DFT results

formula & symmetry & case & theory & remark & result \\
\hline
RuIrCu(101) slab & P4/nmm, No. 129 & 10.4 Å film & HISS & - & work function 4.6 eV \\
Pd$_{3}$MnPtNi$_{7}$ & Pmm2, No. 25 & - & PET-OMat-S (machine-learned potential) & - & mean atomic volume 13 Å³/atom \\
Ba$_{5}$Zn$_{4}$Ga(110) slab & P4/mmm, No. 123 & 11.3 Å film & HSE12s & doubtful: it includes the strain energy of another functional's geometry & surface energy σ 0.4 J/m² \\
TaSi7C8 & Cm & neutral Si vacancy (site 6 of 7), 32-atom cell & DFT (r2SCAN) & - & average displacement of first-nearest-neighbor atoms away from the defect site 0.196 Å; maximum host-atom displacement Δr$_{max}$ 0.307 Å \\
W3MoS4Se2Te2 & P3m1 & As substituting for S (site 4 of 4), 1 in 16 & r²SCAN+D3(BJ) & - & cell length a 3.289 Å; c 25.88 Å; average of the 3 shortest interatomic distances from the doping site 2.546 Å; relative change in volume per atom -0.228 % \\
YOCl & R-3m, No. 166 & Cl-site Te, 1 in 8 & MACE-MPA-0 (machine-learned potential) & doubtful: it includes the strain energy of another functional's geometry & substitutional energy 2.9 eV \\
PdNi$_{7}$(11-20) slab & R-3m, No. 166 & 6.3 Å film & optPBE-vdW & - & magnetization M 0.6 Bohr magnetons per atom \\
VOF$_{2}$ & Imm2, No. 44 & 2D sheet, 2 layers & BEEF-vdW & - & highest spin magnetic moment among all atomic sites 1.043 Bohr magnetons \\
BaI2O6 & C2/c & (010) surface, 7.9 Å film & sX-LDA & - & EA 2.9 eV \\
PdNb$_{2}$S$_{2}$Se$_{4}$ & C2/m, No. 12 & 2D sheet, 1 layer & optB88-vdW & - & work function 5.5 eV \\
Os$_{3}$O$_{6}$Br$_{5}$Cl & Fmm2, No. 42 & - & vdW-DF-cx & doubtful: it includes the strain energy of another functional's geometry & E$_{mix}$ (ref. OsO$_{2}$Cl$_{2}$ and OsO$_{2}$Br$_{2}$, both I4/mmm) 0.287 meV/atom \\
Ta$_{2}$Pd & P4/nmm, No. 129 & neutral Ta vacancy (next to 1 Pd and 13 Ta), 24-atom cell & DFT (r2SCAN) & - & average displacement of first-nearest-neighbor atoms away from the defect site -0.030 Å; maximum host-atom displacement Δr$_{max}$ 0.094 Å \\
TiCrMnAl & F-43m, No. 216 & - & DFT-PBEsol & - & wavenumber of the lowest-lying optical phonon at the Brillouin zone centre (negative if imaginary) 219.9 1/cm \\
InGa$_{5}$Te$_{4}$S$_{2}$ & Cm, No. 8 & 2D sheet, 2 layers & BEEF-vdW & doubtful & IP 5.5 eV \\
GaAl$_{2}$B$_{2}$N$_{5}$(010) slab & Imm2, No. 44 & 14.3 Å film & GW (G0W0@r²SCAN) & - & computed minimum direct band gap 3.533 eV \\
MnZnCr$_{3}$AlSe$_{8}$ & R3m, No. 160 & - & PBEsol+DMFT & - & maximum dynamically screened moment of a d shell in the paramagnetic state 4.758 Bohr magnetons; highest instantaneous on-site magnetic moment of the d electrons 4.785 Bohr magnetons \\